Simulation summary

With HSE12, we obtain for the AuHgS(0 0 1) surface (space group C2/m, #12) (6.5 Å slab) a calculated bandgap of 0.00 eV.

With r2SCAN+rVV10, we obtain for an atomically thin sheet of AgC<sub>2</sub>S<sub>2</sub>O<sub>6</sub>F<sub>6</sub> (space group P-1, #2) (1L nanosheet) a calculated bandgap of 0.00 eV.

Calculations on the GaAlN<sub>2</sub>(1 0 0) surface (space group Pca2<sub>1</sub>, #29) (5.4 Å slab) with DFT-r2SCAN yield a calculated bandgap of 2.62 eV.

With DFT-HSE06, we obtain for the Pd<sub>5</sub>Cu<sub>4</sub>(1 0 1) surface (space group I4/mmm, #139) (13.4 Å slab) a calculated bandgap of 0.00 eV.

Calculations on the (110) surface of NbW (space group Amm2) (8.3 Å film) with HSE12s yield a calculated bandgap of 0.00 eV.

Calculations on In<sub>8</sub>Se<sub>7</sub>S (space group R3m, #160) with evGW0@PBEsol yield a calculated bandgap of 1.19 eV.

With PBEsol+DMFT, we obtain for Cu<sub>2</sub>TiTe<sub>3</sub> (space group P2<sub>1</sub>/m, #11) a calculated bandgap of 0.00 eV.

Calculations on the Hf<sub>4</sub>GaGeC<sub>2</sub>(11-20) surface (space group P-6m2, #187) (4.9 Å slab) with HISS yield a calculated bandgap of 0.00 eV.

Calculations on Zr<sub>4</sub>CN<sub>3</sub> (space group P4/mmm, #123) with HSEsol yield a calculated bandgap of 0.00 eV.

With DFT-HSE06, we obtain for the SrH<sub>2</sub>PbO<sub>2</sub>Br<sub>2</sub>(0 1 0) surface (space group Cm, #8) (8.1 Å slab) a calculated bandgap of 4.37 eV.

Calculations on the (110) surface of NbPdSi (space group Pnma) (6.5 Å film) with DFT-HSE06 yield a calculated bandgap of 0.00 eV.

Calculations on Tl<sub>2</sub>CdSe<sub>2</sub> (space group Pbam, #55) with DFT-r2SCAN yield a calculated bandgap of 0.62 eV.

With DFT-HSE06, we obtain for the Co<sub>2</sub>PtNi<sub>2</sub>Al<sub>5</sub>(1 1 0) surface (space group P4/mmm, #123) (8.0 Å slab) a calculated bandgap of 0.00 eV.

With DFT-r2SCAN, we obtain for the MoAl(0 0 1) surface (space group Fd-3m, #227) (4.6 Å slab) a calculated bandgap of 0.00 eV.

Calculations on the Ta<sub>5</sub>WRu<sub>4</sub>(1 1 0) surface (space group P4/mmm, #123) (9.0 Å slab) with r2SCAN+SOC yield a calculated bandgap of 0.00 eV.

With DFT-HSE06, we obtain for FeAs<sub>4</sub> (space group C2/m, #12) a calculated bandgap of 0.68 eV.